{"formula": "surface reaction SiH3CH3* → SiH2CH3* + H* on silicon-terminated TaSi2(10-12) precovered with 3.9 N(CH3)2/nm²", "case": "slab area 1.53 × 10⁻¹⁴ cm² per cell", "xc": "rev-vdW-DF2", "remark": "the surface itself rearranges; the layer rearranges into a higher form than its reference, and a lower one may exist; getting through the layer probably has a higher barrier", "Si-H bond length in the transition state (breaking bond) [angstrom]": 2.14, "abs(ν_imag) at the TS, rigid slab [cm⁻¹]": 303, "Bader charge on the adsorbate in the transition state (net) [e]": -0.64, "zero-point vibrational energy correction to the forward reaction barrier [eV]": -0.06}
{"formula": "α-Al2O3", "sg": "R-3c", "case": "C on Al's site next to Ga on Al's site, charge 0, spin 1/2, about C1 symmetry, nucleus: Al with 6 O at 1.75 to 2.17 Å, 3.15 Å from the atom with the most spin, mean of 2 alike", "xc": "DD-PBE0 on HSE06 geometries", "remark": "this charge is never the stable one; the isotropic part lacks core polarization", "isotropic ²⁷Al HFCC [MHz]": 13.1, "axial part b of the aluminum-27 hyperfine interaction (A∥ = A_iso + 2b) [MHz]": 1.35}
{"formula": "OH-covered a-InGaZnO4 with 6.9 OH sites per nm²", "case": "reaction O-SnCl3* + H2O → O-SnCl2(OH)* + HCl (co-reactant's ligand exchange; following O-H* + SnCl4 → O-SnCl3* + HCl; the grafted Sn is bonded to one O and one OH of the surface), simulation box cross-sectional area: 1.16 nm2", "xc": "HSE06-D3(BJ)//r2SCAN+rVV10", "remark": "one patch of a glass that a learned potential made", "calculated thin-slab band gap including surface states before the reaction [eV]": 3.31, "vacuum-aligned highest occupied eigenvalue of the initial slab [eV]": -8.23, "lowest unoccupied eigenvalue of the slab prior to the step (E_vac = 0) [eV]": -4.92, "calculated E_gap (thin slab, incl. surface states, after reaction, any gas product removed) [eV]": 3.33, "vacuum-aligned highest occupied eigenvalue of the slab in the final state without any gas-phase product [eV]": -7.75, "slab LUMO energy relative to vacuum after the reaction step (any gaseous product removed) [eV]": -4.42}
{"formula": "[Fe(C10H13N2O8)(H2O)] (solvent: water)", "case": "distorted octahedral, sextet, ligand bound by 2 amine N and 3 carboxyl O, protonated at carboxyl O; ligand, in any protonation state: ethylenediaminetetraacetate", "xc": "ωB97M-V/SMD//B3LYP-D4 with no outer waters", "HOMO level [eV]": -9.802, "lowest unoccupied molecular orbital (LUMO) energy (state may be diffuse) [eV]": -1.148, "continuum-model energy of solvation [kJ/mol]": -223.1, "electric dipole moment [D]": 16.43}